Calculated properties

formula & case & method & remark & result \\
\hline
gaseous RuBr2(CO) & name: dibromo(carbonyl)ruthenium & binary-encounter-Bethe (BEB) theory on Hartree-Fock orbitals with an ωB97M-V threshold & not checked against measurements; Hartree-Fock's electronic state may differ from DFT's & electron-impact TICS at 70 eV 14.4 Å²; electron-impact TICS at 100 eV 14.0 Å²; electron-impact TICS at 200 eV 11.1 Å²; electron-impact TICS at 500 eV 6.56 Å²; electron-impact TICS at 1000 eV 3.99 Å² \\
w-AlN with Mg at 18.8% of the metal sites and charge-balancing vacancies at 6.25% of the N sites & unstressed, disorder represented by a single Al39Mg9N45 quasirandom cell & r2SCAN+rVV10 & not checked against measurements & lattice constant a 3.176 Å; c 4.997 Å \\